First-principles data

* hexagonal GaH6NO6P2 (space group No. 173): r²SCAN volume per atom 10 Å3/atom
* cubic In2MgPt (space group No. 225): r²SCAN volume per atom 19 Å3/atom